formula & space group & system & method & remark & result \\
\hline
GeTe & R3m, rhombohedral & polar rhombohedral structure, in compression along [2-1-10], other stresses relaxed & r2SCAN & - & transverse strain along [01$\bar{1}$0] at 0.8% compressive strain 0.2 %; transverse strain along [01$\bar{1}$0] at 2% compressive strain 0.7 %; transverse strain along [01$\bar{1}$0] at 4% compressive strain 1.6 %; transverse strain along [01$\bar{1}$0] at 6% compressive strain 4.1 %; transverse strain along [01$\bar{1}$0] at 8% compressive strain 6.1 %; transverse strain along [01$\bar{1}$0] at 10% compressive strain 7.2 % \\
Mo & Im$\bar{3}$m, cubic & ordered alloy formed by replacing 1 out of every 16 Mo atoms with Os, neutral Mo15Os cell of symmetry Pm-3m, in tension along [100], other stresses relaxed & r2SCAN & - & [010] lateral strain at a longitudinal tensile strain of 1% -0.3 %; [010] lateral strain at a longitudinal tensile strain of 2.5% -0.6 %; [010] lateral strain at a longitudinal tensile strain of 5% -1.3 %; [010] lateral strain at a longitudinal tensile strain of 7.5% -1.9 %; [010] lateral strain at a longitudinal tensile strain of 10% -2.6 %; [010] lateral strain at a longitudinal tensile strain of 11.2% -3.0 % \\
F$_{2}$Mg & P4$_{2}$/mnm, tetragonal & rutile-type structure, in tension along [001], other stresses relaxed & r2SCAN & past the first instability in r2SCAN & [100] lateral strain at a longitudinal tensile strain of 35% -6.1 %; [100] lateral strain at a longitudinal tensile strain of 37.5% -6.3 %; [100] lateral strain at a longitudinal tensile strain of 40% -6.5 % \\
Si$_{2}$Zr & Cmcm, orthorhombic & C49 structure, axes c < a < b, in tension along [100], other stresses relaxed & r2SCAN & past the first instability in r2SCAN & [010] lateral strain at a longitudinal tensile strain of 25% -8.6 % \\
O$_{2}$Zr & P4$_{2}$/nmc, tetragonal & tetragonal structure, in tension along [100], other stresses relaxed & r2SCAN & past the first instability in r2SCAN & ε$_{trans}$ (⊥ load, ⊥ [010]) at ε$_{axial}$ = +17.5% 3.9 %; ε$_{trans}$ (⊥ load, ⊥ [010]) at ε$_{axial}$ = +20% 5.5 %; ε$_{trans}$ (⊥ load, ⊥ [010]) at ε$_{axial}$ = +22.5% 6.8 %; ε$_{trans}$ (⊥ load, ⊥ [010]) at ε$_{axial}$ = +25% 7.5 %; ε$_{trans}$ (⊥ load, ⊥ [010]) at ε$_{axial}$ = +27.5% 7.8 %; ε$_{trans}$ (⊥ load, ⊥ [010]) at ε$_{axial}$ = +30% 8.2 % \\
GaSb & F$\bar{4}$3m, cubic & under a constant hydrostatic pressure of 4 GPa, in tension along [100], other stresses relaxed, stress and strain counted from the hydrostatic state & r2SCAN & - & [010] lateral strain at a longitudinal tensile strain of 15% -4.0 %; [010] lateral strain at a longitudinal tensile strain of 17.5% -4.5 %; [010] lateral strain at a longitudinal tensile strain of 20% -5.0 %; [010] lateral strain at a longitudinal tensile strain of 22.5% -5.6 %; [010] lateral strain at a longitudinal tensile strain of 25% -6.2 %; [010] lateral strain at a longitudinal tensile strain of 26.5% -6.7 % \\
AsIn & F$\bar{4}$3m, cubic & in compression along [110], other stresses relaxed & r2SCAN & - & transverse strain along [001] at 12% compressive strain 5.9 % \\
B$_{2}$Zr & P6/mmm, hexagonal & AlB2-type structure, in tension along [2-1-10], other stresses relaxed & r2SCAN & past the first instability in r2SCAN & [0001] lateral strain at a longitudinal tensile strain of 27.5% -5.1 %; [0001] lateral strain at a longitudinal tensile strain of 30% -5.3 %; [0001] lateral strain at a longitudinal tensile strain of 32.5% -5.3 % \\
GeNi & Pnma, orthorhombic & MnP-type structure, axes b < a < c, in tension along [010], other stresses relaxed & r2SCAN & - & ε$_{trans}$ (⊥ load, ⊥ [100]) at ε$_{axial}$ = +1% -0.3 %; ε$_{trans}$ (⊥ load, ⊥ [100]) at ε$_{axial}$ = +2.5% -0.6 %; ε$_{trans}$ (⊥ load, ⊥ [100]) at ε$_{axial}$ = +5% -1.2 %; ε$_{trans}$ (⊥ load, ⊥ [100]) at ε$_{axial}$ = +7.5% -1.9 %; ε$_{trans}$ (⊥ load, ⊥ [100]) at ε$_{axial}$ = +8.8% -2.2 %; ε$_{trans}$ (⊥ load, ⊥ [100]) at ε$_{axial}$ = +10% -2.5 % \\
SZn & P6$_{3}$mc, hexagonal & wurtzite structure, in tension along [2-1-10], other stresses relaxed & r2SCAN & - & ε$_{trans}$ (⊥ load, ⊥ [0001]) at ε$_{axial}$ = +1% -0.4 %; ε$_{trans}$ (⊥ load, ⊥ [0001]) at ε$_{axial}$ = +2.5% -1.0 %; ε$_{trans}$ (⊥ load, ⊥ [0001]) at ε$_{axial}$ = +5% -2.1 %; ε$_{trans}$ (⊥ load, ⊥ [0001]) at ε$_{axial}$ = +7.5% -3.1 %; ε$_{trans}$ (⊥ load, ⊥ [0001]) at ε$_{axial}$ = +10% -4.2 %; ε$_{trans}$ (⊥ load, ⊥ [0001]) at ε$_{axial}$ = +12.5% -5.3 % \\
AlCo & Pm$\bar{3}$m, cubic & under a constant hydrostatic pressure of 8 GPa, in tension along [111], other stresses relaxed, stress and strain counted from the hydrostatic state & r2SCAN & run without spin, though a magnetic state lies lower at the highest stress & [1$\bar{1}$0] lateral strain at a longitudinal tensile strain of 15% -2.8 %; [1$\bar{1}$0] lateral strain at a longitudinal tensile strain of 17.5% -3.3 %; [1$\bar{1}$0] lateral strain at a longitudinal tensile strain of 20% -3.8 %; [1$\bar{1}$0] lateral strain at a longitudinal tensile strain of 22.5% -4.3 %; [1$\bar{1}$0] lateral strain at a longitudinal tensile strain of 25% -4.7 %; [1$\bar{1}$0] lateral strain at a longitudinal tensile strain of 27.5% -5.2 % \\
Rh2Si & Pnma & Co2Si-type structure, axes b < a < c, in tension along [100], other stresses relaxed & r2SCAN & - & [010] lateral strain at a longitudinal tensile strain of 15% -4.7 %; [010] lateral strain at a longitudinal tensile strain of 17.5% -5.4 %; [010] lateral strain at a longitudinal tensile strain of 18.8% -5.7 %; [010] lateral strain at a longitudinal tensile strain of 20% -5.9 %; [010] lateral strain at a longitudinal tensile strain of 22.5% -6.3 % \\
Ru & P6$_{3}$/mmc, hexagonal & ordered alloy formed by replacing 1 out of every 16 Ru atoms with Pb, neutral Ru15Pb cell of symmetry P-6m2, in tension along [0001], other stresses relaxed & r2SCAN & run without spin, though a magnetic state lies lower at the highest stress & [2$\bar{1}$$\bar{1}$0] lateral strain at a longitudinal tensile strain of 12.5% -2.4 %; [2$\bar{1}$$\bar{1}$0] lateral strain at a longitudinal tensile strain of 15% -2.9 %; [2$\bar{1}$$\bar{1}$0] lateral strain at a longitudinal tensile strain of 17.5% -3.3 % \\
InP & P6$_{3}$mc, hexagonal & wurtzite structure, in tension along [2-1-10], other stresses relaxed & r2SCAN & - & ε$_{trans}$ (⊥ load, ⊥ [0001]) at ε$_{axial}$ = +1% -0.4 %; ε$_{trans}$ (⊥ load, ⊥ [0001]) at ε$_{axial}$ = +2.5% -0.9 %; ε$_{trans}$ (⊥ load, ⊥ [0001]) at ε$_{axial}$ = +5% -1.9 %; ε$_{trans}$ (⊥ load, ⊥ [0001]) at ε$_{axial}$ = +7.5% -2.9 %; ε$_{trans}$ (⊥ load, ⊥ [0001]) at ε$_{axial}$ = +10% -4.0 %; ε$_{trans}$ (⊥ load, ⊥ [0001]) at ε$_{axial}$ = +12.5% -5.0 % \\
BeO & P6$_{3}$mc, hexagonal & wurtzite structure, in tension along [0001], other stresses relaxed & r2SCAN & - & [2$\bar{1}$$\bar{1}$0] lateral strain at a longitudinal tensile strain of 1% -0.1 %; [2$\bar{1}$$\bar{1}$0] lateral strain at a longitudinal tensile strain of 2.5% -0.3 %; [2$\bar{1}$$\bar{1}$0] lateral strain at a longitudinal tensile strain of 5% -0.6 %; [2$\bar{1}$$\bar{1}$0] lateral strain at a longitudinal tensile strain of 7.5% -0.8 %; [2$\bar{1}$$\bar{1}$0] lateral strain at a longitudinal tensile strain of 8.8% -0.8 %; [2$\bar{1}$$\bar{1}$0] lateral strain at a longitudinal tensile strain of 10% -0.9 % \\
NTi & Fm$\bar{3}$m, cubic & ordered alloy formed by replacing 1 out of every 8 Ti atoms with Mn, neutral Ti7MnN8 cell of symmetry Fm-3m, in tension along [100], other stresses relaxed & r2SCAN & - & ε$_{trans}$ (⊥ load, ⊥ [010]) at ε$_{axial}$ = +1% -0.2 %; ε$_{trans}$ (⊥ load, ⊥ [010]) at ε$_{axial}$ = +2.5% -0.5 %; ε$_{trans}$ (⊥ load, ⊥ [010]) at ε$_{axial}$ = +5% -0.9 %; ε$_{trans}$ (⊥ load, ⊥ [010]) at ε$_{axial}$ = +7.5% -1.3 %; ε$_{trans}$ (⊥ load, ⊥ [010]) at ε$_{axial}$ = +10% -1.7 %; ε$_{trans}$ (⊥ load, ⊥ [010]) at ε$_{axial}$ = +12.5% -2.1 % \\